formula	space group	method	average volume per atom [Å^3/atom]
Cu4GaSn3Sr2	P-4m2	r2SCAN meta-GGA	21.2